Within CHGNet 0.3.0 (machine-learned potential), an ultrathin sheet of TiMnCl$_{6}$ (-1.2% in-plane biaxial strain) is found to have a strain energy of 1.119 meV per atom and an average in-plane stress σ$_{2D}$ (+ tensile, − compressive) of -0.321 N/m.

ordered Hf$_{0.5}$Zr$_{0.5}$S$_{2}$ (No. 12) (biaxially strained by +1% in the (100) plane) was studied in PET-OMat-S+D3(BJ) (machine-learned potential), where its strain energy equals 2.082 meV per atom and its half-trace of the in-plane stress tensor (compression negative) equals 1.554 GPa.

Within DFT (PBEsol), Co3Cu2 (P-3m1) (+3.6% uniaxial strain along [0001]) (remark: doubtful) is found to have a strain energy of 12.27 meV per atom.

ordered Sn$_{0.25}$Ge$_{0.75}$Te (No. 8) (biaxially strained by +1.2% in the (001) plane) was studied in SCAN, where its strain energy equals 1.443 meV per atom and its half-trace of the in-plane stress tensor (compression negative) equals 0.688 GPa.

AlB2N3 (Cmc21) (+1.6% biaxial strain in the (010) plane, other dimensions held) was studied in DFT (PBE), where its strain energy equals 6.812 meV per atom and its half-trace of the in-plane stress tensor (compression negative) equals 9.310 GPa.

Within PET-OMAD-S (machine-learned potential), ordered Ge$_{0.75}$Si$_{0.25}$O$_{2}$ (No. 65) (biaxially strained by +0.5% in the (001) plane) is found to have a strain energy of 0.547 meV per atom and a half-trace of the in-plane stress tensor (compression negative) of 1.882 GPa.

Within SevenNet-l3i5 (machine-learned potential), Al$_{3}$Zr$_{3}$C$_{5}$ (No. 194) (uniaxial strain ε = +3% along [0001]) is found to have a strain energy of 8.873 meV per atom and a uniaxial tensile stress (negative in compression) of 7.616 GPa.

NiPd$_{5}$Co$_{10}$ (No. 6) (under uniaxial strain of +2% in the [001] direction, other dimensions fixed) was studied in EAM (force field), where its strain energy equals 3.812 meV per atom and its uniaxial tensile stress (negative in compression) equals 4.785 GPa.